{"compound": "rutile TiO2", "space_group": "P4_2/mnm, tetragonal", "system": "Ir incorporated on the Ti sublattice, charge +3, spin 1, about D2h symmetry, nucleus: Ti with 6 O at 1.91 to 2.09 Å, 3.65 Å from the atom with the most spin, mean of 4 alike", "method": "PBEsol on HSE06 geometries", "remark": "not checked against measurements; the ground state is unsure", "quadrupole coupling eQVzz/h of ⁴⁷Ti [MHz]": -19.8}
{"compound": "tetragonal SrTiO3", "space_group": "I4/mcm", "system": "Ag on Ti's site, charge -2, spin 1/2, about Ci symmetry, nucleus: Ti with 6 O at 1.84 to 2.01 Å, 3.89 Å from the atom with the most spin, mean of 2 alike", "method": "HSE06", "remark": "not checked against measurements; some of the distortion may be the host's own", "quadrupole coupling eQVzz/h of ⁴⁷Ti [MHz]": -20.6, "field-gradient asymmetry η": 0.17}
{"compound": "AlN", "system": "Ti incorporated on the Al sublattice next to Li incorporated on the Al sublattice, charge +1, spin 1, about C1 symmetry, nucleus: Ti with 4 N at 1.84 to 1.94 Å, part of the defect, 5.0 Å from the atom with the most spin", "method": "r2SCAN on HSE06 geometries", "remark": "not checked against measurements; the ground state is unsure; the sign means little, as η is near 1", "quadrupole coupling eQVzz/h of ⁴⁷Ti [MHz]": 20.3}
{"compound": "4H-SiC", "space_group": "P63mc", "system": "P on Si's site next to Ti on Si's site, 4H polytype, charge 0, spin 1/2, on the quasi-cubic site of Si and the quasi-cubic site of Si, about C1 symmetry, nucleus: Ti with 4 C at 2.02 to 2.11 Å, part of the defect and with the most spin", "method": "DD-PBE0 on HSE06 geometries", "remark": "not checked against measurements", "quadrupole coupling eQVzz/h of ⁴⁷Ti [MHz]": 27.6}